DFT results

We ran r²SCAN+rVV10 on a top Hf atom (originally bonded to 4 O and 3 Cl) carrying 2 CH3 (the surface has 2 Cl fewer) on Cl-terminated m-HfO2(-111) (9.2 Cl nm⁻²) (1.31 nm² cell) (remark: includes the strain of a crowded layer) and found that its QTAIM charge of the Hf atom is 2.36 e, its total Bader charge of the ligands is -0.99 e, its displacement of the Hf atom toward the vacuum is 2.90 Å, its smallest bond length linking the hafnium atom to the surface is 2.41 Å and its remaining surface coordination of the Hf atom, ligands excluded is 4.